DFT results

| formula | system | theory | remark | result |
|---|---|---|---|---|
| a bilayer of PtSSe (S-Pt-Se from the bottom) on ZrS2 in AbC AbC stacking | sites lettered from the bottom, anions in capitals, strained to a common lattice | r2SCAN+rVV10 | not checked against measurements | interlayer gap Δz between the interfacial atomic planes 2.874 angstrom; electrostatic potential difference (vacuum above minus vacuum below) 631.0 mV; interlayer shear mode (SM) frequency for rigid layers 21.8 cm-1; rigid-layer LBM frequency 34.1 cm-1; electron transfer between the layers (positive when the upper layer gains electrons) 3.43 ×10¹² cm⁻² |
| bilayer of BiTeBr (Te-Bi-Br from the bottom) on BiTeBr (Br-Bi-Te from the bottom) in AcB CaB stacking | stacking listed bottom to top, anions in uppercase | rev-vdW-DF2 | not checked against measurements; sensitive to the choice of valence shells | interlayer gap Δz between the interfacial atomic planes 3.125 angstrom |
| 2L WSSe (SeWS–SWSe, AbA BcB stacking) | compressed along the stacking direction at 2 GPa, stacking written bottom first, anions in caps | optB86b-vdW | not checked against measurements; sensitive to the choice of valence shells | interlayer gap Δz between the interfacial atomic planes 2.826 angstrom |
| double-layer WSi₂N₄ with no interlayer rotation and AbBcBbA BcCaCcB stacking order | compressed along the stacking direction at 8 GPa, stacking written bottom first, anions in caps | r2SCAN+rVV10 | not checked against measurements | interlayer gap Δz between the interfacial atomic planes 2.600 angstrom; electrostatic potential difference (vacuum above minus vacuum below) 339.4 mV; interlayer shear mode (SM) frequency for rigid layers 26.9 cm-1; rigid-layer LBM frequency 53.2 cm-1; V_top − V_bottom (mean electrostatic potential at each layer's atoms) 330.9 mV; electron transfer between the layers (positive when the upper layer gains electrons) -8.13 ×10¹² cm⁻² |
| bilayer of HfSSe (S-Hf-Se from the bottom) on HfSSe (Se-Hf-S from the bottom) in AcB CaB stacking | stacking listed bottom to top, anions in uppercase | LDA | not checked against measurements | interlayer gap Δz between the interfacial atomic planes 2.900 angstrom; electrostatic potential difference (vacuum above minus vacuum below) -39.2 mV; interlayer shear mode (SM) frequency for rigid layers 11.7 cm-1; rigid-layer LBM frequency 29.7 cm-1; V_top − V_bottom (mean electrostatic potential at each layer's atoms) -29.8 mV |
| parallel-aligned GaS homobilayer with AbbA-BccB stacking order | εxx = εyy = +4%, atomic planes listed from the bottom, A/B/C for anions and a/b/c for cations | r2SCAN+rVV10 | not checked against measurements | interlayer gap Δz between the interfacial atomic planes 3.120 angstrom; electrostatic potential difference (vacuum above minus vacuum below) 4.5 mV; interlayer shear mode (SM) frequency for rigid layers 17.8 cm-1; rigid-layer LBM frequency 31.0 cm-1; V_top − V_bottom (mean electrostatic potential at each layer's atoms) 3.3 mV; electron transfer between the layers (positive when the upper layer gains electrons) 0.33 ×10¹² cm⁻² |
| antiparallel MgCl₂/PtS₂ heterobilayer with AbC AcB stacking (MgCl₂ on top) | anion positions in capital letters, lowest plane first, strained to remove the lattice mismatch | r2SCAN+rVV10 | not checked against measurements | interlayer gap Δz between the interfacial atomic planes 3.112 angstrom; electrostatic potential difference (vacuum above minus vacuum below) 180.4 mV; interlayer shear mode (SM) frequency for rigid layers 19.1 cm-1; rigid-layer LBM frequency 35.3 cm-1; electron transfer between the layers (positive when the upper layer gains electrons) -4.84 ×10¹² cm⁻² |
| a bilayer of HfSSe (Se-Hf-S from the bottom) on SnS2 in AbC AbC stacking | sites lettered from the bottom, anions in capitals, strained to a common lattice | rev-vdW-DF2 | not checked against measurements; sensitive to the choice of valence shells | interlayer gap Δz between the interfacial atomic planes 2.955 angstrom |